DFT results

Calculations on Al0.625Ga0.375N/In0.25Al0.75N on Al0.625Ga0.375N(0001) with HSE06+SOC yield a conduction-band edge of In0.25Al0.75N above that of Al0.625Ga0.375N of -0.731 eV, a calculated E_g(Al0.625Ga0.375N) of 4.61 eV and a calculated E_g(In0.25Al0.75N) of 3.55 eV.